Crystal & Symmetry & Case & Theory & Remark & Result \\
\hline
K3ReH6 & Fm-3m & - & TASK & - & maximum atom-resolved spin moment 2.047 Bohr magnetons \\
hexagonal GaCu$_{3}$Mg$_{2}$ & P6$_{3}$/mmc & - & DFT (r2SCAN) & doubtful & density of states within about 0.4 eV of the Fermi energy 0.243 states/eV per atom \\
LiAgPb2Cl6 & R3 & Br substituting for Cl (site 2 of 2), 1 in 18 & hybrid DFT (HSE06) & - & cell length a 7.137 angstrom; c lattice constant 18.74 angstrom; average distance from the impurity site to the 4 nearest atoms 2.948 angstrom; volume change per atom 1.095 % \\
tetragonal Ni$_{2}$NbTiSi$_{4}$ & P4mm & Ge$_{\mathrm{Si}}$ (site 2 of 3), site fraction 1/16 & OFR2 & - & density of states within about 0.4 eV of the Fermi energy 0.644 states/eV per atom \\